Simulation summary

Ba₅In₂Sn (space group Fmmm) by r2SCAN -> unit-cell parameter a 12.73 angstrom, cell parameter along the b axis 12.73 angstrom, unit-cell parameter c 17.56 angstrom
FePt2Ga (space group I4/mmm), (100) surface, 5.8 Å film by PBEsol -> work function 5.02 eV
ordered In₀.₈₇₅Al₀.₁₂₅P₀.₂₅As₀.₇₅ (space group Pmm2), Sb(P) (next to 4 In), 1-in-4 replacement by HSE06 -> theoretical largest gap near EF 0.683 eV, theoretical ε(lowest unoccupied) − ε(highest occupied) 0.683 eV
BaSrSi (space group F-43m), neutral Si vacancy, 24-atom cell by r2SCAN -> average displacement of first-nearest-neighbor atoms away from the defect site 0.195 angstrom, max. displacement of host atoms 0.461 angstrom
NbMoNi₂Al₄ (space group P4̄m2), neutral Al(Ni), 32 atoms/cell by BEEF-vdW -> mean density of states in a window of roughly ±0.4 eV centred on EF 0.783 states/eV per atom
ordered Hg₀.₄Zn₀.₆Se₀.₆S₀.₂Te₀.₂ (space group Pm) by PET-OMAD-S (machine-learned potential) -> isotropic aggregate VS 1.730 km s⁻¹, Debye temperature from elastic wave velocities 197.1 K
2H-Ag, Li(Ag), 1-in-36 replacement by AM05 (remark: doubtful: it includes the strain energy of another functional's geometry) -> substitution energy -0.49 eV
PdCu2Al (space group F-43m) by PBEsol (remark: without LO-TO splitting) -> highest phonon wavenumber at q = 0 (without LO–TO splitting) 283 cm^-1
CsTlCu₂Cl₄ (space group I222), (010) facet, t_film = 7.9 Å by HISS -> VBM depth below vacuum 7.41 eV
CaCdC₄N₄S₄ (space group C2) by PET-MAD-S 1.6 (machine-learned potential) -> enthalpy of formation -0.27 eV/atom
Pt₂AuZn₆ (space group C2/m), (001) facet, t_film = 15.7 Å by HSE06 -> theoretical band gap 0.00 eV
PdAg₄Sn (space group C2/m), (010) facet, t_film = 6.4 Å by HSE06 -> theoretical band gap 0.00 eV
Zn2Si2PAs3 (space group C2), S substituting for P, 1 in 4 by PET-MAD-S 1.6 (machine-learned potential) -> substitution energy 0.14 eV
FeCo₂S₄ (space group I4₁/amd), neutral V(Co), supercell size: 28 atoms, reference: pure elements by PET-OMat-S (machine-learned potential) -> formation energy E_f 1.76 eV
Mg₄Sc₅Al (space group P4/mmm), neutral Sc(Al), supercell size: 40 atoms, reference: pure elements by MACE-MPA-0 (machine-learned potential) -> formation energy E_f 1.35 eV
LuNiGa₂ (space group Cmcm) by r2SCAN -> Debye temperature from elastic wave velocities 341.4 K
MnNi3 (space group I4/mmm), (100) surface, 3.5 Å film by HSE06 (remark: doubtful: it includes the strain energy of another functional's geometry) -> surface energy per unit area 1.60 J/m^2
Hf₄CuGaC₂ (space group P6̄m2), neutral V(Hf) (site 1 of 2), 32 atoms/cell by HISS -> mean density of states in a window of roughly ±0.4 eV centred on EF 0.375 states/eV per atom
BaLa₈Ir₄ (space group P1̄), neutral Nᵢ, 26 atoms/cell by BEEF-vdW -> mean density of states in a window of roughly ±0.4 eV centred on EF 0.838 states/eV per atom
La₃RhNi₂Sn₃ (space group P6̄2m), (101̄0) facet, t_film = 19.2 Å by r2SCAN -> work function 2.63 eV
Nb₄W₃, thin (0001)-oriented layer, t_film ≈ 13 Å, surface ∥ parent {111}_cubic by HSE06 (remark: doubtful) -> mean density of states in a window of roughly ±0.2 eV centred on EF 0.611 states/eV per atom
Au3AgSn2 (space group Cmcm) by vdW-DF3-opt2 -> theoretical band gap 0.00 eV
CsNa2H2F (space group Immm), neutral H vacancy, 30-atom cell by r2SCAN -> cell spin magnetic moment 1 Bohr magnetons, maximum site-projected spin moment 0.020 Bohr magnetons
scheelite-type RbReO₄, (001) facet, t_film = 9.7 Å by PBEsol -> conduction band minimum below the vacuum level 3.23 eV